Compound & Space group & Functional & Formation energy per atom [eV atom⁻¹] \\
\hline
InCd2NaS4 & I-42m & r²SCAN & -0.9 \\